TiMo [#139]; HSE06 hybrid DFT; DOS within ~0.2 eV of EF 0.937 states/eV per atom
Mn2CoIn [#216]; PBEsol+SOC (remark: not the ground state); DOS within ~0.2 eV of EF 0.599 states/eV per atom; maximum site-projected spin moment 3.446 μ_B; largest magnitude of the atomic orbital moment μL 0.065 μ_B
YAgAl [#189], on the lattice of YCuAl; DFT-LDA; DOS within ~0.2 eV of EF 0.455 states/eV per atom
TaWSe2Te2 [P3m1], +1% biaxial strain in the (0001) plane; HSE06 hybrid DFT; DOS within ~0.2 eV of EF 0.389 states/eV per atom
NiAgTe [P4/nmm]; HSE06 hybrid DFT; DOS within ~0.2 eV of EF 0.365 states/eV per atom; isotropic shear modulus μ (Hill approximation) 21.97 GPa; Hill-averaged Young's modulus 60.70 GPa; elastic stiffness coefficient c11 126.3 GPa; elastic stiffness coefficient c12 61.76 GPa; elastic stiffness coefficient c13 63.10 GPa
ZrSi2-type HfGe2; r²SCAN+D3(BJ)-ATM; DOS within ~0.2 eV of EF 0.261 states/eV per atom
delta-AuSn [#194], +1% uniaxial strain along [0001]; GAM; DOS within ~0.2 eV of EF 0.387 states/eV per atom; Fermi velocity averaged over the Fermi surface 10.67 10⁵ m/s; total energy per atom referenced to zero strain 0.536 meV/atom; σ (uniaxial, tension positive) 0.640 GPa
Y2Si [I4/mcm]; HSE06 hybrid DFT; DOS within ~0.2 eV of EF 1.059 states/eV per atom
Ti2AgCu [P4mm]; HSE06 hybrid DFT; DOS within ~0.2 eV of EF 0.447 states/eV per atom; Fermi velocity averaged over the Fermi surface 4.515 10⁵ m/s
LaYAl2 [#123]; LDA (VWN); DOS within ~0.2 eV of EF 0.479 states/eV per atom
HfTi4Mn [#12], -1.2% biaxial strain in the (001) plane; DFT (PBEsol); DOS within ~0.2 eV of EF 0.849 states/eV per atom; total energy per atom referenced to zero strain 3.876 meV/atom; mean in-plane normal stress in the tension-positive convention -3.229 GPa
TaWMo4 [#65], -3% biaxial strain in the (010) plane; AM05; DOS within ~0.2 eV of EF 0.470 states/eV per atom; total energy per atom referenced to zero strain 51.47 meV/atom; mean in-plane normal stress in the tension-positive convention -17.90 GPa
Zr2AuGa [#65]; DFT-LDA; DOS within ~0.2 eV of EF 0.830 states/eV per atom; Fermi velocity averaged over the Fermi surface 4.313 10⁵ m/s
Sr2PtAl [#38]; HSE06 hybrid DFT; DOS within ~0.2 eV of EF 0.509 states/eV per atom; Fermi velocity averaged over the Fermi surface 5.188 10⁵ m/s
LaSi2Al2 [#139]; PBEsol+SOC; DOS within ~0.2 eV of EF 0.523 states/eV per atom
ordered Sr0.5Ca0.5CuGa [#164]; HSE06 hybrid DFT; DOS within ~0.2 eV of EF 0.534 states/eV per atom